Co4NbTi (No. 216) | GGA-PBE | formation enthalpy -0.24 eV atom⁻¹
TiZr2N3 (No. 164) | MACE-MPA-0 (machine-learned potential) | formation enthalpy -1.71 eV atom⁻¹
NiPdPt2Ge4 (No. 6) | PET-OMat-S (machine-learned potential) | formation enthalpy -0.41 eV atom⁻¹
HfNbCN (P4/mmm) | PET-OMAD-S (machine-learned potential) | formation enthalpy -1.19 eV atom⁻¹
Ba2CaSn3O9 (P-3m1) | DFT-LDA (remark: doubtful: it includes the strain energy of another functional's geometry) | formation enthalpy -2.54 eV atom⁻¹
ordered PtNiGe0.75Sn1.25 (No. 6) | GGA-PBEsol | formation enthalpy -0.43 eV atom⁻¹
Hf2GeO6 (No. 139) | LAK (remark: doubtful: it includes the strain energy of another functional's geometry) | formation enthalpy -2.87 eV atom⁻¹
ordered Ta0.25Nb0.75As0.5P0.5 (No. 8) | r²SCAN | formation enthalpy -0.91 eV atom⁻¹